First-principles data

1. monoclinic ordered Al0.75Ga0.25P (Cm), uniaxially strained by +2.4% along [010]: PBEsol longest Al bond length in the first coordination shell 2.382 Å, average Poisson strain -0.618 %
2. orthorhombic RhCuAl4 (Cmmm), pressure: 10 GPa: r2SCAN longest Al bond length in the first coordination shell 2.916 Å, volume change -7.012 %
3. monoclinic In3Al3Sb3PAs2 (Cm), pressure: 2 GPa: PBEsol longest Al bond length in the first coordination shell 2.657 Å, volume change -3.335 %
4. monoclinic ordered In0.5Al1.5O3 (Cm), -0.75% (100) biaxial strain: PBEsol longest Al bond length in the first coordination shell 2.045 Å, strain along the (100) plane normal 0.918 %